Computed values

| Compound | Theory | Remark | Thermochemical threshold energy at 0 K [eV] |
|---|---|---|---|
| dissociative electron capture by gaseous CoCl2(PH3) to form the CoCl2⁻ anion and neutral PH3 | PBE0-D3(BJ)//ωB97X-D3(BJ) | not checked against measurements | -1.67 |
| gas-phase dissociative electron attachment e⁻ + SnCl2(SMe2) → SnCl2⁻ + Me2S | PBE0-D3(BJ)//ωB97X-D3(BJ) | not checked against measurements | -0.69 |